First-principles data

At the transition-state theory on rev-vdW-DF2//r2SCAN+rVV10 level, the reaction N-H* + MoO2Cl2 → N-MoO2Cl* + HCl at a full inhibitor layer of benzotriazole (bound by benzotriazole + NH2* → C6H4N3* + NH3; 3.4 per nm²), less one molecule per cell, on a-Si3N4 with 4.3 NH2/nm² and 4.3 NH/nm² (1.16 nm² surface unit cell, gas-phase pressure of 10 Pa) (remark: not checked against measurements; its edge-sharing tetrahedra may be unusually reactive; one patch of a glass that a learned potential made; the slab has a lower form; with estimated vibrations) shows a common logarithm of the forward reaction rate coefficient (per second, from the adsorbed state) at 400 °C of 2.2.

At the transition-state theory on rev-vdW-DF2//r2SCAN+rVV10 level, the reaction O-H* + Ru(PhEt)(Et-chd) → O-Ru(PhEt)(Et-chd·H)* (Ru(PhEt)(Et-chd) = (1-ethyl-1,4-cyclohexadiene)(ethylbenzene)ruthenium) at a full inhibitor layer of butylphosphonic acid (bound by BuPO3H2 + OH* → PC4H10O3* + H2O; 3.4 per nm²) on amorphous SiO2 with 4.1 OH/nm² (1.45 nm² surface unit cell, gas-phase pressure of 10 Pa) (remark: not checked against measurements; a structure isn't fully relaxed; from a constrained structure, not a true saddle; one patch of a glass that a learned potential made; the slab has a lower form; with estimated vibrations) shows a common logarithm of the forward reaction rate coefficient (per second, from the adsorbed state) at 250 °C of -51.6.

According to transition-state theory on rev-vdW-DF2//r2SCAN+rVV10, the reaction [C7H5O]* + Mo(CO)6 → [C7H5O]Mo(CO)5* + CO at a full inhibitor layer of benzaldehyde (bound by benzaldehyde → C7H5O* + ½ H2; 2.0 per nm²) on bare W(110) slab (1.48 nm² surface unit cell, gas-phase pressure of 10 Pa) (remark: not checked against measurements; with estimated vibrations) has a common logarithm of the forward reaction rate coefficient (per second, from the adsorbed state) at 250 °C of -0.3.

According to transition-state theory on HSE06-D3(BJ)//r2SCAN+rVV10, the reaction Mo(CO)6 → Mo(CO)5* + CO at a full inhibitor layer of HCOOH (bound by HCOOH + OH* → CHO2* + H2O; 4.5 per nm²) on amorphous Al2O3 with 7.2 OH/nm² (1.11 nm² surface unit cell, gas-phase pressure of 10 Pa) (remark: not checked against measurements; from a constrained structure, not a true saddle; one patch of a glass that a learned potential made; the slab has a lower form; with estimated vibrations) has a common logarithm of the forward reaction rate coefficient (per second, from the adsorbed state) at 250 °C of -10.3.

At the transition-state theory on optB88-vdW//r2SCAN+rVV10 level, the reaction O-H* + Hf(MeCp)2Me(OMe) → O-Hf(MeCp)2Me* + MeOH (Hf(MeCp)2Me(OMe) = methoxo(methyl)bis(methylcyclopentadienyl)hafnium) at a full inhibitor layer of aniline (bound by aniline + OH* → C6H6N* + H2O; 4.2 per nm²) on amorphous HfO2 with 6.7 OH/nm² (1.19 nm² surface unit cell, gas-phase pressure of 10 Pa) (remark: not checked against measurements; a surface atom is drawn up, over an unknown barrier; from a constrained structure, not a true saddle; one patch of a glass that a learned potential made; with estimated vibrations) shows a common logarithm of the forward reaction rate coefficient (per second, from the adsorbed state) at 250 °C of -22.5.

According to transition-state theory on rev-vdW-DF2//r2SCAN+rVV10, the reaction SiMe3(NMe2) → SiC4H12N* + CH3* (SiMe3(NMe2) = (dimethylamino)trimethylsilane) on bare Mo(110) slab (1.12 nm² surface unit cell, gas-phase pressure of 10 Pa) (remark: this method missed its lab check on sticking probabilities; with estimated vibrations) has a common logarithm of the forward reaction rate coefficient (per second, from the adsorbed state) at 250 °C of 6.6.

At the transition-state theory on rev-vdW-DF2//r2SCAN+rVV10 level, the reaction Ru(chd)(CO)3 → C9H7O3Ru* + H* (by C-H scission; Ru(chd)(CO)3 = tricarbonyl(1,3-cyclohexadiene)ruthenium) at a full inhibitor layer of ethanol (bound by EtOH → C2H5O* + ½ H2; 5.7 per nm²) on bare Ru(0001) slab (1.57 nm² surface unit cell, gas-phase pressure of 10 Pa) (remark: not checked against measurements; an unconfirmed saddle; the inhibitors move aside, over an unknown barrier; with estimated vibrations) shows a common logarithm of the forward reaction rate coefficient (per second, from the adsorbed state) at 250 °C of -6.4.

At the transition-state theory on optB88-vdW//r2SCAN+rVV10 level, the reaction Ta(NMe2)5 → Ta(NMe2)4* + NMe2* (Ta(NMe2)5 = pentakis(dimethylamido)tantalum) at a full inhibitor layer of butanethiol (bound by BuSH → C4H9S* + ½ H2; 6.1 per nm²) on bare Cu(111) slab (1.48 nm² surface unit cell, gas-phase pressure of 10 Pa) (remark: not checked against measurements; a higher saddle may lie on the way; a surface atom is drawn up, over an unknown barrier; from a constrained structure, not a true saddle; with estimated vibrations) shows a common logarithm of the forward reaction rate coefficient (per second, from the adsorbed state) at 250 °C of -13.4.

According to transition-state theory on optB88-vdW//r2SCAN+rVV10, the reaction MoO2Cl* + H2 → (MoO2Cl·H2)* (with its H-H bond parted) on amorphous MoO3 with 4.1 OH per nm² (a model of molybdenum's native oxide), carrying the product of O-H* + MoO2Cl2 → O-MoO2Cl* + HCl (1.46 nm² surface unit cell, gas-phase pressure of 10 Pa) (remark: not checked against measurements; a structure isn't fully relaxed; one patch of a glass that a learned potential made; the path was followed in a higher electronic state; the precursor's own reaction is doubtful; with estimated vibrations) has a common logarithm of the forward reaction rate coefficient (per second, from the adsorbed state) at 250 °C of -6.9.